Simulation summary

Zr5Zn (P-62m); PBEsol; incompressibility 98 GPa
Li2Pd3Zn (P4/mmm); HSE06; incompressibility 91 GPa
SrMg3Cu2 (P6/mmm); PBEsol; incompressibility 45 GPa
CuRh3 (I4/mmm); HSE06; incompressibility 247 GPa